Within r2SCAN+rVV10//rev-vdW-DF2, the reaction cyclo[C(CH3)(O)CHCHCHCH]* + O* → cyclo[C(CH3)(O)CHCCHCH]* + OH* on Rh(100) (remark: not checked against measurements) is found to have a reaction energy (each species adsorbed separately) of 0.42 eV.
The reaction Al-O + HCl → Al-Cl + H-O of one molecule with one Al-O bond in Zr2Al2O7 in the amorphous state (for one 1.83 Å bond taken as typical, with O (coordinated to 3 Al and 1 Zr, at 92°, 101° and 110° to the bond) displaced from the attacked Al (4-fold coordinated by O)) was studied in r2SCAN+rVV10 (remark: this method missed its lab check on reaction energies; a learned potential made the glass; other bonds change too; the search is unsure in glasses with a metal; the molecule falls apart with no barrier; the attacked bond doesn't fully break; includes a lasting rearrangement of the glass), where its reaction energy (from the free gas and the empty glass, negative if favourable) equals 1.85 eV.
CH2C(O)O* → CHC(O)O* + H* on Ir(100) was studied in optB88-vdW//rev-vdW-DF2 (remark: not checked against measurements), where its reaction energy (each species adsorbed separately) equals -0.17 eV.
Within ωB97M-V//r2SCAN+rVV10, the reaction H* + H* → H2(g) (recombinative desorption) at two bonded surface atoms (In-H and N-H) on InN (11-20) surface, otherwise clean (1.40 nm² supercell) (remark: not checked against measurements) is found to have a reaction energy (to the separated products) of 1.58 eV, a reaction energy (to the adsorbed products, before desorption) of 1.42 eV and a desorption energy of the gaseous product of 0.16 eV.
Within r2SCAN+rVV10//rev-vdW-DF2, CCCC(CF)O* → CCCC(C)O* + F* on η2-CuAl(001) (Al/Cu-terminated, axis convention b < c < a) (remark: not checked against measurements; the surface itself rearranges) is found to have a reaction energy (each species adsorbed separately) of -2.30 eV.
the reaction SiH3CH3* → CH3* + SiH3* on Si-terminated PtSi(011) (axes b < a < c) precovered with 4.4 PF3 per nm² (1.58 nm² cell) was studied in rev-vdW-DF2 (remark: not checked against measurements; the layer rearranges into a lower form than its reference; an adsorbed state may be short-lived; the search may have missed a lower arrangement of the layer), where its reaction energy (each species adsorbed separately) equals -1.11 eV.
Within r2SCAN+rVV10//rev-vdW-DF2, the elementary step Hf(NH3)Br* → Hf(NH2)Br* + H* at the Hf/N-terminated (100) surface of HfN (remark: this method puts whole depositions too far uphill) is found to have a reaction energy (each species adsorbed separately) of -1.98 eV.
dissociation of adsorbed CHOH into HCO* and H* on Al-terminated NiAl(100) was studied in optB88-vdW//rev-vdW-DF2 (remark: not checked against measurements), where its reaction energy (each species adsorbed separately) equals -1.61 eV.
H loss from Ru(C6H6)(chd)* to give Ru(cyclo[CCHCHCHCHCH])(chd)*, with H left adsorbed, on Ru(0001) already covered by 7.5 adsorbed CO per nm² (1.59 nm² cell, chd: 1,3-cyclohexadiene) was studied in RPBE//rev-vdW-DF2 (remark: this method puts whole depositions too far uphill; an adsorbate's ring lies on the surface, and has nearly left its metal), where its reaction energy (each species adsorbed separately) equals -0.41 eV.
the reaction H2* + F* → HF* + H* on Si-terminated ZrSi2(021) (axes c < a < b) was studied in rev-vdW-DF2 (remark: not checked against measurements), where its reaction energy (each species adsorbed separately) equals 0.62 eV.
The reaction In(CH3)3(g) → In(CH3)2* + CH3* (dissociative adsorption; the two halves go to the two atoms of one dimer) at whichever two nearby dimer atoms give the lowest path (bare Ge and bare Ge) on clean Ge(001)-(2×1) surface (2.56 nm² supercell) was studied in rev-vdW-DF2//r2SCAN+rVV10 (remark: not checked against measurements), where its reaction energy (from the separated reactants to the product) equals -2.02 eV and its reaction energy (from the separated reactants to the product, at the best site found) equals -2.05 eV.
Within rev-vdW-DF2, the formation of Mo(PF3)* and NH2* from Mo(NH2)(PF3)* on the Mo/N-terminated (001) facet of β-phase Mo2N (remark: this method puts whole depositions too far uphill) is found to have a reaction energy (each species adsorbed separately) of 0.57 eV.